Calculations on Ca11InSb9 in #45 with r2SCAN+rVV10 yield an electron density-of-states effective mass of 3.7 m₀, a conduction band effective density of states Nc at 300 K of 1.8e+20 per cm³, a splitting between the lowest and second-lowest conduction bands of 0.00 eV, a hole mass of 0.47 m₀, a m*_DOS,h of 1.1 m₀ and a valence band effective density of states Nv at 300 K of 2.9e+19 per cm³.
With r2SCAN+rVV10, we obtain for AgBi2S4 in #227 an Ag 4d PDOS at EF (states/eV/Ag atom) of 0.26, a Bi 6s PDOS at EF (states/eV/Bi atom) of 0.21, a Bi 6p PDOS at EF (states/eV/Bi atom) of 0.030 and a S 3p PDOS at EF (states/eV/S atom) of 0.65.
With DFT (r2SCAN), we obtain for CuGa2 in #140 an average Bader charge of Cu of -0.33 e and an average Bader charge of Ga of 0.17 e.
Calculations on Cu4Sr3Zn2 in #12 with DFT (r2SCAN) yield a Re(ε) at 633 nm of -11 and an imaginary part of the dielectric function at 633 nm of 10.
Calculations on HfPtZr in #69 with DFT (r2SCAN) yield an average volume per atom of 20.0 Å³ per atom.
With DFT (r2SCAN), we obtain for AuOSeY in #4 a r2SCAN-calculated gap in the absence of spin-orbit effects of 2.15 eV.
Calculations on La3NiPt in #12 with DFT (r2SCAN) yield a formation energy of -0.60 eV per atom.
Calculations on AgMg4Y in #189 with DFT (r2SCAN) yield a volume-specific absorption cross-section σ_abs/V of a small sphere in H₂O (400–700 nm) of 19 μm²/μm³ and a volume-specific absorption cross-section σ_abs/V of a small sphere in H₂O (700–1350 nm) of 4.4 μm²/μm³.
With DFT (r2SCAN), we obtain for La2Pd4ScSi3 in #115 a lanthanum electric field gradient (Vzz) of 7.56 ×10²¹ V/m², a η of the EFG at La of 0.28, an absolute value of eQV_zz/h at the lanthanum nucleus of 37.6 MHz, a highest nuclear quadrupole resonance frequency of lanthanum of 8.00 MHz, a scandium electric field gradient (Vzz) of 4.54 ×10²¹ V/m² and a η of the EFG at Sc of 0.00.
Calculations on As4Hf3Sc in #139 with DFT (r2SCAN) yield an ε2^inter(0.5 eV) of 39, an ε2^inter(0.75 eV) of 11, an ε2^inter(1 eV) of 7.6, an ε2^inter(1.25 eV) of 6.6, an ε2^inter(1.5 eV) of 6.2 and an ε2^inter(2 eV) of 8.5.
With r2SCAN+rVV10, we obtain for BiIn2 in #69 a bismuth 6p band centre (filled states only, Fermi level at zero) of -2.85 eV.
Calculations on FrTcF8 in P4/nmm with hybrid DFT (HSE06) yield a calculated minimum direct band gap of 2.61 eV, a calculated fundamental gap including spin–orbit effects of 2.22 eV and a calculated minimum vertical band gap in the presence of SOC of 2.22 eV.
Calculations on Sr2Zn3Ga4Ge in P-4m2 with DFT (r2SCAN) yield an electronic density of states at the Fermi level N(EF) of 0.32 per eV per atom.
With r2SCAN+U+rVV10 shifted to the HSE06 gap, we obtain for Br4MnRb in #15 a static index of refraction (electronic only) of 2.54, a high-frequency dielectric constant ε∞ of 6.47, a 589 nm refractive index of 1.82, a zero-frequency electronic birefringence Δn(0) of 0.407, a Δn at 589 nm of 0.182 and a lowest photon energy with direct absorption coefficient α_dir ≥ 1 μm⁻¹ of 1.04 eV.
Calculations on Ca3Ga2Ge2 in #12 with DFT (r2SCAN) yield a C46 of 7.4 GPa.
With DFT (r2SCAN), we obtain for O12S3Sc2 in #167 an absolute value of eQV_zz/h at the sulfur nucleus of 1.49 MHz and a highest nuclear quadrupole resonance frequency of sulfur of 0.748 MHz.